Computed values

Calculations on Ba on Hf's site next to W on Hf's site in monoclinic HfO2 [P21/c] (charge +1, spin 1/2, about C1 symmetry, nucleus: W with 7 O at 1.79 to 2.25 Å, part of the defect, 4.68 Å from the atom with the most spin) with PBEsol on HSE06 geometries (remark: transition-metal guests' couplings missed their lab check; a lower, rearranged state exists; the PAW potential made test molecules' isotropic parts too large; the isotropic part lacks core polarization) yield an isotropic hyperfine parameter a for ¹⁸³W of -0.23 MHz. Calculations on W_Hf–C_O in ordered Hf0.5Zr0.5O2 [Pc] (polar orthorhombic phase, Hf and Zr in alternate (001) planes, charge +1, spin 1/2, on the O site with 2 Hf and 1 Zr at a mean 2.11 Å, about C1 symmetry, nucleus: W with 1 C at 1.85 Å and 6 O at 1.99 to 2.28 Å, part of the defect, 1.85 Å from the atom with the most spin) with PBEsol on HSE06 geometries (remark: transition-metal guests' couplings missed their lab check; this charge is never the stable one; much of the isotropic part may be the PAW potential's error; the PAW potential made test molecules' isotropic parts too large; the orbital term is left out, and may be large; the isotropic part lacks core polarization) yield an isotropic hyperfine parameter a for ¹⁸³W of -29.5 MHz. Calculations on W_C in cubic diamond (carbon) (charge +1, spin 1/2, about D2d symmetry, nucleus: W with 12 C at 1.86 to 2.60 Å, part of the defect and with the most spin) with DD-PBE0 on HSE06 geometries (remark: transition-metal guests' couplings missed their lab check; much of the isotropic part may be the PAW potential's error; the PAW potential made test molecules' isotropic parts too large; the orbital term is left out, and may be large; the isotropic part lacks core polarization) yield an isotropic hyperfine parameter a for ¹⁸³W of -88.4 MHz.